First-principles data

Au5Ir (C2/m) by N12 → E_form 0.19 eV per atom
Al4Cu2Ir (Cmmm) by PBEsol → minimum optical phonon frequency ω_min at the Γ point (imaginary modes negative) 98.86 cm^-1
SeBr3 (Cm), P = 2 GPa by rev-vdW-DF2 → volume 27.7 Å^3/atom
AgCo2Nb (Fm-3m) by PBEsol → N(E) within ~0.2 eV of E_F 0.442 states/eV per atom, average Fermi velocity 3.339 10⁵ m/s
C5H4N2S2 (P21/m) by r2SCANh → theoretical lowest direct bandgap 1.435 eV
HgIn4As4Te (R3m) by MACE-MPA-0+D3(BJ) (machine-learned potential) → bulk modulus B_0 54 GPa
In3AsSb2 (P-3m1), -1.6% uniaxial strain along [0001] by PET-OMAD-S (machine-learned potential) → volume 25.7 Å^3/atom
MoPb3O6 (C2/m), biaxially strained by -3% in the (001) plane by PBEsol → volume 14.8 Å^3/atom
BiSe2 (C2/m) by GFN1-xTB (tight binding) → volume 23.6 Å^3/atom
InCd2LiTe4 (I-42m) by PET-OMAD-S (machine-learned potential) → C44 16.63 GPa, isotropic Poisson ratio (VRH) 0.317, longitudinal sound speed in the polycrystalline material 2.961 km s⁻¹, shear sound speed (polycrystalline) 1.532 km s⁻¹, Debye temperature from elastic constants 158.7 K
MgAu4Ca5 (P4/mmm), uniaxial strain ε = -2.4% along [001] by r2SCAN+D3(BJ) → theoretical band gap 0.00 eV
ordered Ga0.8Al0.2As (I-4), biaxially strained by +0.5% in the (001) plane by MACE-MPA-0 (machine-learned potential) → volume 23.7 Å^3/atom
ordered Cs2NaSb0.5P0.5 (P-6m2) by PET-MAD-S 1.6 (machine-learned potential) → VRH shear modulus G 7.51 GPa, polycrystalline Young's modulus (Hill) 18.76 GPa, C11 23.54 GPa, C12 9.88 GPa, C13 8.21 GPa, C33 15.51 GPa
3R-NbS2 (R3m), at 2 GPa by HSE06+D3(BJ) → N(E) within ~0.2 eV of E_F 0.649 states/eV per atom, average Fermi velocity 3.242 10⁵ m/s
Al3B3P4As2 (P3m1) by TASK → hole conductivity effective mass (directional harmonic mean) 0.370 m_0
Ta4BaC6 (P4/mmm) by r²SCAN → C33 274.3 GPa, C44 47.82 GPa, isotropic Poisson ratio (VRH) 0.363, longitudinal sound speed in the polycrystalline material 5.146 km s⁻¹, shear sound speed (polycrystalline) 2.385 km s⁻¹, Debye temperature from elastic constants 323.3 K
LaPdSi2 (Cmcm), +2.25% biaxial strain in the (001) plane, other dimensions held by HISS+SOC → total energy per atom referenced to zero strain 14.86 meV/atom, half-trace of the in-plane stress tensor (compression negative) 5.169 GPa
Pd6CoFe (P4/mmm), biaxially strained by -2.25% in the (001) plane by EAM (force field) → total energy per atom referenced to zero strain 8.582 meV/atom, half-trace of the in-plane stress tensor (compression negative) -4.544 GPa
Ca2TeF2 (P-3m1), under biaxial strain of -1.5% in the (11-20) plane, other dimensions fixed by MACE-MPA-0 (machine-learned potential) → total energy per atom referenced to zero strain 3.884 meV/atom, half-trace of the in-plane stress tensor (compression negative) -2.045 GPa
CaTiP2O8 (C2/m), +3.6% biaxial strain in the (100) plane by PBEsol → median of the optical transition energies 7.805 eV, half-trace of the in-plane stress tensor (compression negative) 5.992 GPa
Ga3Se2S (P3m1), biaxially strained by -1.5% in the (0001) plane by PBEsol+D3(BJ) → volume 21.8 Å^3/atom
La5BaS8 (I-4) by PET-OMat-S (machine-learned potential) (remark: without LO-TO splitting) → top zone-centre optical mode 267 cm^-1
MoPt5 (P-62m) by EAM (force field) → C44 31.91 GPa, isotropic Poisson ratio (VRH) 0.404, longitudinal sound speed in the polycrystalline material 3.986 km s⁻¹, shear sound speed (polycrystalline) 1.603 km s⁻¹, Debye temperature from elastic constants 217.4 K
Fe5InS8 (C2/m) by MACE-MPA-0 (machine-learned potential) → E_form -0.37 eV per atom